First-principles data

Q: What does r2SCAN+rVV10 give for triclinic Sn(IO<sub>3</sub>)<sub>4</sub> (P-1)?
A: The ρ<sub>calc</sub> is 5.21 g/cc, the decomposition energy (negative if stable) is 4 meV atom⁻¹ and the E<sub>coh</sub> is 3.14 eV atom⁻¹.

Task: estimate the r2SCAN+rVV10 result for triclinic C<sub>20</sub>Sb<sub>3</sub>O<sub>2</sub>F<sub>5</sub> (P1).
Answer: ρ<sub>calc</sub> 3.07 g/cc, decomposition energy (negative if stable) 41 meV atom⁻¹ and E<sub>coh</sub> 6.44 eV atom⁻¹

Q: What does optB86b-vdW give for LiTiPtIn (F-43m)?
A: The ρ<sub>calc</sub> is 9.59 g/cc.

Q: What does r2SCAN give for tetragonal Na-Pb compound Na<sub>3</sub>Pb<sub>5</sub> (I-42d) (spin polarisation off)?
A: The ρ<sub>calc</sub> is 7.94 g/cc, the E<sub>coh</sub> is 2.35 eV atom⁻¹ and the density of states at the Fermi energy is 0.408 per eV per atom.

Task: estimate the r2SCAN result for tetragonal potassium silver oxide (KAgO) (P4<sub>2</sub>/mmc).
Answer: ρ<sub>calc</sub> 4.44 g/cc, decomposition energy (negative if stable) 77 meV atom⁻¹ and E<sub>coh</sub> 3.00 eV atom⁻¹
Experimentally, KAgO (tetragonal, I-4) has a density of 4.04 g/cm³ (X-ray density).

Q: What does PBE give for tetragonal Na-Mg-Bi compound NaMgBi (P4/nmm)?
A: The ρ<sub>calc</sub> is 4.80 g/cc and the E<sub>coh</sub> is 2.12 eV atom⁻¹.

Task: estimate the r2SCAN+U result for O6ReSr2Ti (Fm-3m).
Answer: ρ<sub>calc</sub> 6.84 g/cc and density of states at the Fermi energy 0.08 per eV per atom

Task: estimate the r2SCAN+rVV10 result for RbZn2AlAs2Se (P42/mmc).
Answer: ρ<sub>calc</sub> 4.55 g/cc and E<sub>coh</sub> 3.04 eV atom⁻¹